DFT results

Calculations on neutral Pd_Au (12-fold site) in La2Pd2Au3 (C2/m) (28-atom cell, μi = μi(pure element)) with GGA-PBEsol yield an energy of formation of 0.07 eV. Calculations on neutral Te_i in TiSn3S6Te2 (P3m1) (36-atom host supercell) with r²SCAN (remark: doubtful: the cells may differ in a second way, such as a distortion that only some of them made, so their differences needn't come from the stated change) yield an average DOS within approximately ±0.4 eV of the Fermi level of 0.355 states/eV per atom.